## BaSrCuAg (space group F-43m, no. 216), constrained to the BaSrPdAg lattice
DFT (LDA) results
average DOS within approximately ±0.2 eV of the Fermi level: 0.724 states/eV per atom
average Fermi velocity: 4.884 10⁵ m/s

## ScPd2Al3 (space group P6/mmm)
AM05 results
average DOS within approximately ±0.2 eV of the Fermi level: 0.435 states/eV per atom

## W2GaC (space group P6_3/mmc, no. 194), under 6 GPa pressure
DFT-r2SCAN results
average DOS within approximately ±0.2 eV of the Fermi level: 0.484 states/eV per atom

## Ta2NbSi (space group Ama2, no. 40), (010) in-plane biaxial strain of +1%
WC results
average DOS within approximately ±0.2 eV of the Fermi level: 1.104 states/eV per atom
ΔE vs. the undeformed cell: 2.834 meV/atom
mean in-plane stress σ∥ (positive = tensile): 3.018 GPa

## Ta8Al (space group I4/mmm, no. 139)
DFT (LDA) results
average DOS within approximately ±0.2 eV of the Fermi level: 1.065 states/eV per atom

## NiAs-type CrTe
DFT-HSE06 results
average DOS within approximately ±0.2 eV of the Fermi level: 0.268 states/eV per atom
spin polarization near EF: 100 %
maximum local spin moment: 4.077 μB
experiment: ordered moment = 2.45 μB (NiAs type, for Cr)

## HfGaZn (space group Imma)
HISS results
average DOS within approximately ±0.2 eV of the Fermi level: 0.400 states/eV per atom

## TiAg2In (space group F-43m, no. 216)
DFT-HSE06 results
average DOS within approximately ±0.2 eV of the Fermi level: 0.491 states/eV per atom
average Fermi velocity: 4.082 10⁵ m/s

## MoW3 (space group P4/mmm, no. 123)
DFT-r2SCAN results
average DOS within approximately ±0.2 eV of the Fermi level: 0.442 states/eV per atom
average Fermi velocity: 5.909 10⁵ m/s
Drude plasma energy ħω_p averaged over directions: 7.199 eV
intraband plasma energy for polarisation parallel to the basal plane: 7.205 eV
ħω_p,c: 7.185 eV
ρ0λ averaged over transport directions: 8.857 10⁻¹⁶ Ω m²

## ε-Ti2N (space group P4_2/mnm, no. 136), uniaxially strained by -1.5% along [110]
r²SCAN-L results
average DOS within approximately ±0.2 eV of the Fermi level: 0.487 states/eV per atom
ΔE vs. the undeformed cell: 3.519 meV/atom
uniaxial stress σ (positive in tension): -5.812 GPa

## IrCoNi2Si2 (space group P4mm, no. 99)
DFT-PBEsol results
average DOS within approximately ±0.2 eV of the Fermi level: 0.976 states/eV per atom
spin polarization near EF: -49.83 %
isotropic shear modulus μ (Hill approximation): 66.89 GPa
isotropic Young's modulus in the Voigt–Reuss–Hill (VRH) scheme: 183.4 GPa
c11: 275.4 GPa
c12: 227.2 GPa

## YCoSi2 (space group Cmcm, no. 63), constrained to the LaCoSi2 lattice
DFT-r2SCAN results
average DOS within approximately ±0.2 eV of the Fermi level: 0.430 states/eV per atom
spin polarization near EF: 10.45 %
maximum local spin moment: 0.824 μB

## Ag2AuIn (space group R3m, no. 160), constrained to the Ag2ZnIn lattice
LAK results
average DOS within approximately ±0.2 eV of the Fermi level: 0.304 states/eV per atom

## TaNbCu3Al3 (space group P4mm, no. 99), (001) in-plane biaxial strain of +1.5%
HSEsol results
average DOS within approximately ±0.2 eV of the Fermi level: 0.352 states/eV per atom
ΔE vs. the undeformed cell: 4.580 meV/atom
mean in-plane stress σ∥ (positive = tensile): 3.212 GPa

## ScSi2 (space group P2_1/m, no. 11), constrained to the TiSi2 lattice
rev-vdW-DF2 results
average DOS within approximately ±0.2 eV of the Fermi level: 0.340 states/eV per atom

## ZrSn2 (space group Fddd)
DFT-HSE06 results
average DOS within approximately ±0.2 eV of the Fermi level: 0.303 states/eV per atom

## VIr2Ga (space group Fm-3m, no. 225)
DFT (LDA) results
average DOS within approximately ±0.2 eV of the Fermi level: 1.330 states/eV per atom
average Fermi velocity: 1.676 10⁵ m/s
spin polarization near EF: 46.88 %
maximum local spin moment: 1.112 μB

## Pt3Ag2Cu (space group P-3m1, no. 164)
DFT-r2SCAN results
average DOS within approximately ±0.2 eV of the Fermi level: 0.394 states/eV per atom

## LaAu5 (space group F-43m)
DFT-PBEsol results
average DOS within approximately ±0.2 eV of the Fermi level: 0.494 states/eV per atom
isotropic shear modulus μ (Hill approximation): 29.82 GPa
isotropic Young's modulus in the Voigt–Reuss–Hill (VRH) scheme: 83.28 GPa
c11: 171.5 GPa
c12: 115.6 GPa
c44: 31.16 GPa

## Mg2RuGa3 (space group R-3m), -3% biaxial strain in the (0001) plane, other dimensions held
DFT-r2SCAN results
average DOS within approximately ±0.2 eV of the Fermi level: 0.337 states/eV per atom
ΔE vs. the undeformed cell: 22.34 meV/atom
mean in-plane stress σ∥ (positive = tensile): -7.881 GPa

## BaCrF6 (space group R-3m, no. 166), under 8 GPa pressure
r²SCAN+rVV10 results
remark: doubtful: the run may have ended in a false, metastable or unconverged electronic or spin state
average DOS within approximately ±0.2 eV of the Fermi level: 0.605 states/eV per atom

## Re3N (space group P-6m2, no. 187)
DFT-PBEsol results
average DOS within approximately ±0.2 eV of the Fermi level: 0.433 states/eV per atom
average Fermi velocity: 6.197 10⁵ m/s

## TiVS4 (space group P2/m, no. 10)
AM05+SOC results
average DOS within approximately ±0.2 eV of the Fermi level: 0.587 states/eV per atom
maximum local spin moment: 0.769 μB
max. abs. orbital moment on a single atom: 0.016 μB

## TaNi2Al (space group Fm-3m)
optB88-vdW results
average DOS within approximately ±0.2 eV of the Fermi level: 0.585 states/eV per atom
average Fermi velocity: 3.530 10⁵ m/s